{"formula": "Zr3PN", "sg": "Cmcm", "xc": "r²SCAN", "hyperbolic spectral bandwidth Δ(ħω) [eV]": 0.00, "mean ε2 over 800–2500 nm (interband only, no Drude term)": 38}
{"formula": "Fe6GaAl", "sg": "P4/mmm", "xc": "r²SCAN", "hyperbolic spectral bandwidth Δ(ħω) [eV]": 0.00, "mean ε2 over 800–2500 nm (interband only, no Drude term)": 48}
{"formula": "Ni4AuZn5 intermetallic", "sg": "#123", "xc": "r²SCAN", "hyperbolic spectral bandwidth Δ(ħω) [eV]": 0.00, "mean ε2 over 800–2500 nm (interband only, no Drude term)": 24}
{"formula": "δ-WN", "xc": "r²SCAN", "hyperbolic spectral bandwidth Δ(ħω) [eV]": 0.00, "mean ε2 over 800–2500 nm (interband only, no Drude term)": 31}
{"formula": "Ca2Pt3AuSn4 intermetallic", "sg": "#115", "xc": "r²SCAN", "hyperbolic spectral bandwidth Δ(ħω) [eV]": 0.00, "mean ε2 over 800–2500 nm (interband only, no Drude term)": 35}
{"formula": "TiSbS2", "sg": "#15", "xc": "r²SCAN", "hyperbolic spectral bandwidth Δ(ħω) [eV]": 0.00, "mean ε2 over 800–2500 nm (interband only, no Drude term)": 24}
{"formula": "Ca3ScMg4", "sg": "P4/mmm", "xc": "r²SCAN", "hyperbolic spectral bandwidth Δ(ħω) [eV]": 0.00, "mean ε2 over 800–2500 nm (interband only, no Drude term)": 19}
{"formula": "Mg4Ni3Pd intermetallic", "sg": "#166", "xc": "r²SCAN", "hyperbolic spectral bandwidth Δ(ħω) [eV]": 0.00, "mean ε2 over 800–2500 nm (interband only, no Drude term)": 24}
{"formula": "epsilon-Cu3Sb", "sg": "Pmmn", "xc": "r²SCAN", "hyperbolic spectral bandwidth Δ(ħω) [eV]": 0.00, "mean ε2 over 800–2500 nm (interband only, no Drude term)": 44}
{"formula": "CaLa2Cu3 intermetallic", "sg": "#123", "xc": "r²SCAN", "hyperbolic spectral bandwidth Δ(ħω) [eV]": 0.00, "mean ε2 over 800–2500 nm (interband only, no Drude term)": 30}
{"formula": "V2MnRu5 intermetallic", "sg": "#139", "xc": "r²SCAN", "hyperbolic spectral bandwidth Δ(ħω) [eV]": 0.00, "mean ε2 over 800–2500 nm (interband only, no Drude term)": 66}
{"formula": "calcium iron silicide (CaFe3Si2)", "sg": "#194", "xc": "r²SCAN", "hyperbolic spectral bandwidth Δ(ħω) [eV]": 0.00, "mean ε2 over 800–2500 nm (interband only, no Drude term)": 21}
{"formula": "MgPd4In3 intermetallic", "sg": "#139", "xc": "r²SCAN", "hyperbolic spectral bandwidth Δ(ħω) [eV]": 0.00, "mean ε2 over 800–2500 nm (interband only, no Drude term)": 5.7}
{"formula": "ordered MgIn3.75Ga0.25", "sg": "#123", "xc": "r²SCAN", "hyperbolic spectral bandwidth Δ(ħω) [eV]": 0.00, "mean ε2 over 800–2500 nm (interband only, no Drude term)": 103}
{"formula": "InGa6Al", "sg": "P4/mmm", "xc": "r²SCAN", "hyperbolic spectral bandwidth Δ(ħω) [eV]": 0.00, "mean ε2 over 800–2500 nm (interband only, no Drude term)": 98}
{"formula": "Ca2Ag5Ga2 intermetallic", "sg": "#123", "xc": "r²SCAN", "hyperbolic spectral bandwidth Δ(ħω) [eV]": 0.00, "mean ε2 over 800–2500 nm (interband only, no Drude term)": 34}